{"compound": "fluorine-terminated m-HfO₂(1̄11) with a F surface density of 18.3 nm⁻²", "system": "etch step *HfF4 + HF(g) → *HfF4-F + H (on 1 O) (HF splitting its H-F bond), bonded neighbors of one Hf in the initial state: O (1.96, 1.98, 2.22 Å), F (2.01, 2.05, 2.14, 2.34 Å), lateral cell area 1.31 nm²", "method": "ωB97M-V//r2SCAN+rVV10", "remark": "not checked against measurements; the surface is metastable, as it has a lower form", "adsorption energy before reaction (negative if bound) [eV]": -0.73, "energy of reaction, separated reactants to product [eV]": 0.58}
{"compound": "an O vacancy near the interface of amorphous SiO2 on β-Ga2O3(-201)", "system": "1.7 Å into the β-Ga2O3 from interface 1, total charge 0, reaction: the O vacancy + H2 → 2 H on its cations", "method": "RPBE", "remark": "one path at one site in one model; not checked against measurements", "reverse barrier [eV]": 1.64}
{"compound": "α-cristobalite SiO2(101) with 4.9 single silanols per nm²", "system": "band of the umbrella of CH3 bonded to O (3 modes per cell) at the reacting site after the step O-H* + Hf(OMe)4 → O-Hf(OMe)3* + MeOH, 1.6 nm² cell", "method": "GGA-PBEsol", "remark": "not checked against measurements; the product may have lower forms", "IR intensity per cell with the field normal to the surface [km/mol]": 0.6}
{"compound": "4H-carborundum", "system": "Ca_C defect, 4H phase, 1×10²⁰ cm⁻³ of off-center Ca_C(h) in the +2 charge state, 300 K, BTE-RTA without electron-phonon scattering", "method": "PBEsol (partly with r2SCAN force constants) + T-matrix and Boltzmann transport", "remark": "the same calculation in r2SCAN missed its lab check on dopants that give free carriers; the defect's scattering is probably a little low; may not be converged in the phonon mesh; rough, as its electronic state depends on the k-points", "frequency below which phonons carry 50% of the heat [THz]": 2.2, "phonon mean free path at 50% cumulative thermal conductivity [nm]": 1700}
{"compound": "alpha-aluminum(III) oxide", "space_group": "R3̄c", "system": "C_O-Cuᵢ pair, charge +1, spin 1, about C1 symmetry, nucleus: Al with 5 O at 1.84 to 2.04 Å and 1 C at 2.02 Å, 2.02 Å from the atom with the most spin", "method": "HSE06", "aluminum-27 nuclear quadrupole coupling eQV_zz/h [MHz]": -9.36, "asymmetry parameter η": 0.49, "Voronoi spin population of the atom [electrons]": 0.024, "l = 0 projected spin population in the atom's PAW sphere [electrons]": 0.004, "integrated p spin density inside the atomic PAW sphere [electrons]": 0.007, "atomic d spin population ρ_d (PAW sphere) [electrons]": 0.006}
{"compound": "bare 2×2 adatom–rest-atom reconstructed (111) face of Si", "system": "Mo atom (in ClMoO2; bonded to 2 O and Cl, and to Si of the surface) of reacted MoO2Cl2 (split into ClMoO2 (on Si) and Cl (on Si)), coverage = 0.65/nm2", "method": "r2SCAN on r2SCAN+rVV10 geometries", "remark": "the real surface's full reconstruction is left out; other products may be lower; less sure, as electrons probably drifted into a level that the hole pulls down", "Bader charge of Mo with the core hole (hole charge included) [e]": 0.99, "site-resolved Mo spin moment after core-hole creation [μB]": 0.31, "Bader electrons gained by the adsorbate upon core-hole creation (overestimates the charge transfer)": 1.03}
{"compound": "beta-Ga2O3", "space_group": "C2/m", "system": "Si on Ga's site next to Ti on Ga's site, charge +1, spin 1/2, on the Ga site with 4 O at a mean 1.84 Å and the Ga site with 6 O at a mean 2.00 Å, about Cs symmetry, nucleus: O with 2 Ga at 1.82 to 1.93 Å and 1 Ti at 2.00 Å, 2.0 Å from the atom with the most spin, mean of 2 alike", "method": "DD-PBE0 on HSE06 geometries", "isotropic hyperfine interaction with the oxygen-17 nucleus [MHz]": 5.05, "uniaxial hyperfine constant b of the oxygen-17 nucleus (A∥ = a + 2b) [MHz]": -2.28, "¹⁷O quadrupolar coupling constant C_Q [MHz]": -3.96, "Voronoi spin population of the atom [electrons]": 0.019}
{"compound": "Zr₂Al₂O₇ (amorphous)", "system": "reaction Al-O + HCl → Al-Cl + H-O of one molecule with one Al-O bond, one typical site, d(Al–O) = 2.08 Å, ∠Al–O–X = 91°, 94° and 109° to this bond, attacked Al coordination 5 O, leaving O coordination 2 Al + 2 Zr", "method": "r2SCAN+rVV10", "remark": "this method missed its lab check on reaction energies; a learned potential made the glass; other bonds change too; the search is unsure in glasses with a metal; the molecule falls apart with no barrier", "reaction Gibbs energy at 25 °C and 1 bar partial pressure of each gas [eV]": 2.46, "reaction Gibbs energy at 400 °C and 1 bar partial pressure of each gas [eV]": 3.08, "reaction Gibbs energy at 900 °C and 1 bar partial pressure of each gas [eV]": 3.90}